First-principles data

InAl3P4 in P-43m, cubic, point defect Pd_i, an ordered alloy | r2SCAN meta-GGA | closest palladium–phosphorus distance, charge state +1 2.39 Å
Ga3AlP4 in P-43m, cubic, point defect Pd_Al, an ordered alloy | DD-RSH-CAM | closest palladium–phosphorus distance, charge state -3 2.32 Å | magnitude of the Pd displacement from its lattice site for defect charge -3 0.01 Å